{"formula": "tetragonal ScCu₂Co", "sg": "No. 123", "case": "on the lattice of ScIr2Co", "xc": "DFT-PBEsol", "magnetization M [μB/atom]": 0.00}